Simulation summary

crystal, symmetry, functional, mixing energy relative to InGaAl2N4 and InScAl2N4 in the Pm structure [meV/atom]
In2ScGaAl4N8, Cm, DFT (LDA), 6.955